We ran HSE06 on the complex formed by Sc on the Hf site and H in an interstitial position (Sc(Hf)–H(i)) in m-HfO2 (charge +1, spin 1/2, about C1 symmetry, nucleus: H with 1 O at 0.98 Å and 1 Sc at 2.27 Å, part of the defect, 2.67 Å from the atom with the most spin) and found that its smallest-magnitude principal value of the ¹H hyperfine tensor is -1.76 MHz, its median-magnitude eigenvalue of A(¹H) is -3.78 MHz and its strongest principal component of the ¹H hyperfine interaction is 6.31 MHz.

When the nearest metal to an H on metal at an O vacancy holding two H (charge 0) in amorphous Ga-Zn mixed oxide with a molar Ga-to-Zn ratio of 1:5 is calculated with LAK ΔSCF on r2SCAN geometries (remark: not checked against measurements; a learned potential made the glass; most sites include a lasting rearrangement of the glass), the highest zinc 2p binding-energy shift among the 10 sites occupied by zinc, with that element's mean in the defect-free film taken as zero is 0.66 eV and the 1-sigma scatter of the Zn 2p core-electron binding energy shift (ΔCEBE) across 10 sites where the atom concerned is zinc is 0.32 eV.

When an O atom (bonded to 3 Ga at 1.85 to 1.94 Å) in In-Ga-Zn oxide (amorphous, 1:4:1 metal atomic ratio) (no defects, quench #5) is calculated with r2SCAN with semicore states (remark: such values missed their lab check; a learned potential made the glass), the electric quadrupole coupling constant C_Q of the O-17 nucleus is 4.07 MHz.

When Fe in an interstitial position (Fe(i)) in monoclinic ordered In0.125Al0.875N (Cm, no. 8) (chemically ordered alloy, μ_Fe − μ_Fe(element) = -0.11 eV) is calculated with r2SCAN with HSE06 band edges (remark: a lower state may be missing; not checked against measurements), the E_form at the VBM (q = +2) is 0.40 eV, the E_form at the VBM (q = +1) is 2.84 eV, the E_form at the VBM (q = 0) is 6.27 eV, the E_form at the VBM (q = -1) is 11.06 eV, the E_form at the VBM (q = -2) is 16.21 eV and the energy of defect formation with the Fermi level at the gap centre is 4.93 eV.

When a-In-Ga-Zn-O (In:Ga:Zn = 3:1:1) containing an H_i defect (mean over samples, E_F = E_CBM, vs. ½H2) is calculated with HSE06 (remark: a learned potential made the glass; the activation energy is too high, to judge by measurements), the ΔE_f(min) + ΔE_m(long-range) for charge state +1 is -0.01 eV.

We ran LAK on r2SCAN geometries on an O atom (bonded to 2 In, 1 Ga and 1 Zn; 2.88 Å from the defect) at an O vacancy (charge 0; the missing O was bonded to 1 In and 2 Ga; nearest metals Ga at 1.6 Å, In at 1.7 Å, Ga at 2.2 Å, Zn at 2.9 Å and In at 3.1 Å) in In-Ga-Zn oxide (amorphous, 2:3:1 metal atomic ratio) (remark: such values missed their lab check; a learned potential made the glass; the sign means little, as η is near 1) and found that its electric quadrupole coupling constant C_Q of the O-17 nucleus is 2.06 MHz.

When V_Ga near the interface of SiO2 on the polar faces of GaN (6.0-Å depth in GaN relative to interface 1, (0001) (Ga-polar) GaN face adjoining SiO2, bonded to 4 N atoms) is calculated with TASK (remark: one site in one model; a metastable level in HSE06; the defect moves or rebonds away from this site; not converged with the cell's size; an unsure charge correction; the same calculation in HSE06 missed its lab check), the thermodynamic charge-state transition energy (+3/+2) from the valence band top of GaN is 0.79 eV.

When aqueous-phase scission of the germanium–silicon bond in Ge(SiH3)(OH)F-SiH3 (a molecular model for SiGe) by the F⁻ ion (3 extra explicit H2O, [etchant] = 1 M, associative pathway) is calculated with LC-ωPBE-D3(BJ)/SMD//B3LYP-D4 (remark: this method missed its lab check; B3LYP-D4 and ωB97M-V disagree, so the saddle may be misplaced; ωB97M-V's barriers for Ge and SiGe are far above those from measured etch rates), the overall free-energy barrier ΔG‡ (25 °C, largest climb from the reactants or any earlier minimum) is 148.3 kJ/mol and the log₁₀(k_TST/s⁻¹) per bond (25 °C, [etchant] = 1 M) is -13.2.

We ran r2SCAN on HSE06 geometries on the complex formed by B on the Ga site and Sc on the Ga site (B(Ga)–Sc(Ga)) in wurtzite GaN (P63mc, no. 186) (charge +1, spin 1/2, about Cs symmetry, nucleus: N with 4 Ga at 1.93 to 1.96 Å, 2.98 Å from the atom with the most spin, mean of 2 alike) (remark: in a test radical the isotropic part was over 25% off the all-electron value) and found that its a_iso(¹⁴N) is 4.83 MHz and its ¹⁴N anisotropic hyperfine constant b (A∥ = a + 2b) is 3.00 MHz.

We ran r²SCAN on Cl diffusion along the coincidence interface of Rh(111) with N-terminated WC-type TaN(0001) (matched at 16:13 surface cells, rotated by 13.9°, TaN strained by 1.5% and 1.5%) (remark: this method missed its lab check; an idealized interface) and found that its ΔE_sub of Cl relative to the most stable Cl state there is 0.13 eV and its E(Cl_Rh + V_Rh pair) − E(most stable Cl state there) is 0.00 eV.

When the band of the antisymmetric stretch of H bonded to Ru and Si (mixed with the symmetric stretch of H bonded to Ru and Si; 2 modes per cell) at the reacting site before the step SiH2Cl* → SiH2* + Cl* (earlier: SiH2Cl2 dissociates at its bond to Cl) on adsorbate-free Ru(0001) (slab model with a cell area of 1.0 nm²) is calculated with r2SCAN+rVV10 (remark: such values missed their lab check in r2SCAN+rVV10; two H had left the Si atom beforehand, which the equation doesn't show), the harmonic band position averaged over modes with intensities as weights is 524 1/cm and the harmonic wavenumber after deuteration (H → D) is 386 1/cm.

When one Ca atom on free-standing monolayer 1T-HfSe2 with two Se vacancies, one in each face and as close as they can be is calculated with RPBE on r2SCAN+rVV10 geometries (remark: not checked against measurements; may not be converged; the empty opening is metastable; assumes that the spin changes freely), the penetration barrier through the sheet from the landing site is 1.66 eV.

When a Si atom (in C3H9Si; bonded to 3 C, and to Au of the surface) of the adsorbed product of the step SiMe3(NMe2) → SiMe3* + NMe2* on bare Au(111) (coverage 0.86 per nm²) is calculated with r2SCAN ΔSCF on r2SCAN+rVV10 geometries (remark: its lab check passed, but had no case like this; the real surface's full reconstruction is left out; the product may have lower forms), the E_B(Si 2p3/2) (E_F = 0, calibrated to one experimental line) is 99.40 eV.

We ran HSE06 on Sr on the Ga site (Sr(Ga)) in β-Ga2O3 (charge +2, spin 3/2, on the Ga site with 6 O at a mean 2.00 Å, about Cs symmetry, nucleus: Ga with 4 O at 1.83 to 1.92 Å, 4.67 Å from the atom with the most spin, mean of 2 alike) (remark: a lower, rearranged state exists; a state with opposed spins is lower; the ground state is unsure; the isotropic part lacks core polarization) and found that its isotropic hyperfine parameter a(⁶⁹Ga) is -15.9 MHz and its axial hyperfine coupling constant b of ⁶⁹Ga (with A∥ = a + 2b) is 0.22 MHz.

We ran r2SCAN on HSE06 geometries on the complex formed by Hf on the La site and interstitial O (Hf(La)–O(i)) in A-type La2O3 (charge 0, spin 1/2, about Cs symmetry, nucleus: La with 7 O at 2.37 to 2.71 Å, 2.56 Å from the atom with the most spin, mean of 2 alike) (remark: this charge is never the stable one) and found that its local spin population from Voronoi analysis is -0.002 electrons.

We ran PBEsol on the polar Pca2₁ phase of Hf0.5Zr0.5O2 with 6.25 cat.% Mg and 6.25 cat.% W (mechanically free, single SQS configuration Hf14Zr14Mg2W2O64, uniform polarization flip, spacer layers turn polar and polar layers turn into spacers) (remark: not checked against measurements) and found that its end-point energy difference of the switching path (final minus initial) at fixed dopant arrangement is 3.5 meV per formula unit and its ferroelectric polarization P_s along c, half of the total reversal 2P_s is 53.6 μC cm⁻².

When the reaction Ir(CH2CHCH2)(CO)3(g) + 1/2 O3(g) → Ir(s) + CH2CCH2(g) + 3 CO(g) + 1/2 O2(g) + 1/2 H2O(g) is calculated with optB88-vdW//rev-vdW-DF2 (remark: this method missed its lab check, putting depositions too far uphill), the ΔE_elec of reaction is 1.28 eV, the free energy of reaction, ΔG_r, at 200 °C and a partial pressure of 1 bar for each gas is -1.37 eV, the free energy of reaction, ΔG_r, at 300 °C and a partial pressure of 1 bar for each gas is -1.88 eV and the free energy of reaction, ΔG_r, at 400 °C and a partial pressure of 1 bar for each gas is -2.37 eV.

When an In atom (bonded to 5 O and 1 H; to 6 O without the defect; 1.86 Å from the defect) at interstitial H (charge -1; as H on metal; nearest metals Zn at 1.6 Å, In at 1.9 Å, In at 2.8 Å, Ga at 3.1 Å and In at 3.4 Å) in In-Ga-Zn oxide (amorphous, 3:2:1 metal atomic ratio) is calculated with r²SCAN (remark: such values missed their lab check, which had only other elements; a learned potential made the glass; usually not the lowest form at this charge; includes a lasting rearrangement of the glass), the quadrupole coupling constant C_Q of ¹¹⁵In is 240 MHz and the electric field gradient asymmetry parameter is 0.56.

We ran r²SCAN on Pd on Si's site in WSi2 (I4/mmm) (rich limits set by the pure elements or spontaneous vacancies, ignoring other compounds) (remark: not checked against measurements; may not be converged with the cell's size) and found that its Pd impurity formation energy in the W-rich limit, referenced to bulk Pd is 1.46 eV and its Pd impurity formation energy in the Si-rich limit, referenced to bulk Pd is 1.93 eV.

When a single Ar atom inserted into amorphous TiN (mean of per-cell values, not corrected for tunneling) is calculated with PBEsol + harmonic transition-state theory on rescaled r2SCAN geometries and vibrations (remark: not checked against measurements; the glass itself settled at a site, which makes this unsure; a most stable site has a host atom moved to another place, and a lower one may have been missed; mostly host atoms move at a saddle, so the prefactor is poor; leaves out a cell with no converged saddle; for H in metallic glasses such barriers are mostly above the measured ones; a learned potential made the glass; may be off by several orders of magnitude), the decimal logarithm of diffusivity D in m²·s⁻¹ at T = 25 °C is -93.1, the decimal logarithm of diffusivity D in m²·s⁻¹ at T = 100 °C is -75.8 and the decimal logarithm of diffusivity D in m²·s⁻¹ at T = 400 °C is -45.3.

We ran PBEsol on r2SCAN+rVV10 geometries on the short-circuited CoSi2/o-Hf0.5Zr0.5O2/CoSi2 heterostructure (polar Pca2_1 phase, Si-terminated electrodes, all layers (001)-oriented) (8 cation planes thick, ordered alloy, fluorite-type CoSi2 strained to fit the film, abrupt single-domain model, polarization counted from cubic fluorite, with 1/2 F added for each outermost cation at its top interface, at the top electrode) (remark: the same calculation in r2SCAN+rVV10 missed its lab check; the electrode is strained by up to 5.1%; an electrode reconstructed; includes any change in the interface's bonding) and found that its change in electron Schottky barrier height on polarization reversal (P away from minus toward the electrode) is 0.00 eV.

When the band of the bend of OH bonded to Hf (mixed with the Hf-O stretch of OH bonded to Hf; torsion of OH bonded to Si; one mode per cell) at the reacting site after the step Hf-O-H* + InMe3 → Hf-O-InMe2* + CH4 (earlier: HfCl4 binds at O-H and loses Cl as HCl, then H2O replaces the grafted group's Cl with OH, releasing HCl (three times)) on (101)-oriented alpha-cristobalite SiO2 with 4.9 Q3 Si-OH surface sites per nm² (slab model with a cell area of 1.6 nm²) is calculated with rev-vdW-DF2 (remark: not checked against measurements; the product may have lower forms), the integrated IR absorption intensity per cell, polarised along the surface normal is 4.1 km/mol.

We ran PBEsol on randomly distributed substitutional Ru on Ni sites in cubic NiAl (Pm-3m, no. 221) (6.1 defects per 100 lattice sites, i.e. 12% of the Ni sublattice) and found that its density of states at the Fermi level is 0.45 states/(eV atom).

When a Si atom (bonded to 1 F at 1.59 Å, 1 O at 1.64 Å and 2 Si at 2.34 Å; bonded to the added F; 0.5 Å into the Si from the Si/SiO2 interface at the channel's upper face) at a Si dangling bond (backed by two Si and one O) with added F (charge 0; 0.2 Å into the amorphous SiO2 from the Si/SiO2 interface at the channel's upper face) in a stack of HfO2/SiO2:N/Si(001) is calculated with r2SCAN ΔSCF on HSE06 geometries (remark: atoms' shifts narrowly missed their lab check; one small model of the interface; the frozen core made Si's shifts 12% too large in test molecules), the Si 2p BE shift vs. the same atom without the defect is 0.86 eV.